amorphous HfO2 with 6.7 OH per nm², Hf atom (in C6H18HfN3; bonded to 3 N, and to 2 O of the surface) of the adsorbed product of the step O-H* + Hf(NMe2)4 → O-Hf(NMe2)3* + HNMe2, coverage 0.84 per nm² by r²SCAN on r²SCAN+rVV10 geometries (remark: one small patch, and a learned potential made the glass; the product may have lower forms) -> Bader atomic charge q(Hf) in the electronic ground state 2.44 e, Bader charge on core-ionised Hf, counting the hole's positive charge 2.50 e, number of electrons gained by the adsorbate on core-hole formation from Bader analysis, which overestimates the charge transfer 0.36